First-principles data

| formula | space group | system | theory | theoretical band-gap energy [eV] |
|---|---|---|---|---|
| Al$_{4}$PtGe(101) surface | P4/mmm | 3.4 Å film | r²SCAN | 0.00 |
| In$_{4}$CuAg$_{2}$(001) surface | C2/m | 10.8 Å film | HSE | 0.00 |
| Al$_{5}$CuPtSr(010) surface | Imm2 | 7.3 Å film | r2SCAN+D3(BJ)-ATM+SOC | 0.00 |
| VK$_{2}$Br$_{6}$(001) surface | C2/m | 17.8 Å film | r²SCAN | 0.54 |